Simulation summary

Crystal	Symmetry	Case	Functional	Remark	Result	experiment
Al3Ga2InP6	P31m, #157	-	PBE+D3	-	hole mass (harmonic mean over directions) 0.312 m_e	-
Ti4TaC5	I4/mmm	-	MACE-MPA-0 (machine-learned potential)	-	lowest optical phonon at the zone centre (negative if imaginary) 123.8 cm⁻¹	-
TiTaC2	R-3m	+3% biaxial strain in the (0001) plane	DFT-PBEsol	-	lattice constant a 3.190 Å; lattice constant c 14.84 Å; density 9.629 g/cm³; mean distance to the nearest neighbour 2.214 Å; shortest distance from Ti to its first shell of neighbours 2.210 Å; longest distance from Ti to its first shell of neighbours 2.210 Å	-
CrCdSe2	R3m, #160	[11-20] axis strained by +2%, remaining dimensions unchanged	DFT-PBEsol	-	net magnetic moment 1.0 μB per atom	-
Ti2HfBa3O9	Amm2, #38	-	PBE+U	doubtful	hole mass (harmonic mean over directions) 1.394 m_e	-
Ti2RuNiSi2	P21/m	-	DFT-r2SCAN	-	volume 14 Å³ per atom	-
SnZrBa2O6	P4/mmm, #123	-	DFT-PBE	doubtful: it includes the strain energy of another functional's geometry	formation energy -2.7 eV per atom	-
MgCdTe2	P4/mmm	-1.5% uniaxial strain along [001]	DFT-PBEsol	-	volume 27 Å³ per atom	-
IrO2	P42/mnm	+1% uniaxial strain along [001]	DFT-PBE	-	lattice constant a 4.525 Å; lattice constant c 3.222 Å; density 11.29 g/cm³; mean distance to the nearest neighbour 1.981 Å; shortest distance from O to its first shell of neighbours 1.981 Å; longest distance from O to its first shell of neighbours 2.020 Å	unstrained IrO2 (P42/mnm): density 11.7 g/cm³; unstrained IrO2 (rutile, P42/mnm): a = 4.49, c = 3.14 Å
NiSnBr4	-	two-dimensional (2D) nanosheet	DFT-r2SCAN	-	ionization potential 5.9 eV	-
Ta2LiAgO6	R3, #146	-	optB88-vdW	doubtful: it includes the strain energy of another functional's geometry	formation energy -2.7 eV per atom	-
Sc2Ge2Se2S3	P3m1, #156	+0.5% equibiaxial strain in (0001)	DFT (LDA)	-	volume 21 Å³ per atom	-
KCo2Zn9	P6/mmm	-	MACE-MPA-0 (machine-learned potential)	-	shear modulus (Hill average) 16.65 GPa; Young's modulus (Hill average) 43.41 GPa; elastic constant C11 63.60 GPa; elastic constant C12 39.14 GPa; elastic constant C13 26.06 GPa; elastic constant C33 39.69 GPa	-
NaPF4	R-3m, #166	-	DFT (LDA)	-	lowest optical phonon at the zone centre (negative if imaginary) -319.3 cm⁻¹	-
1T-TaSe2	P-3m1	-2.25% biaxial strain in the (0001) plane, other dimensions held	PBE+D3(BJ)	-	density of states within about 0.2 eV of the Fermi level 0.444 states/eV per atom; mean Fermi velocity 6.462 10⁵ m/s; energy relative to the unstrained cell 12.97 meV/atom; mean in-plane stress, positive in tension -4.352 GPa	-
NiCoGeSi	P21, #4	+1.6% (001) biaxial strain, out-of-plane dimension fixed	DFT-PBE	-	theoretical band gap 0.0 eV	-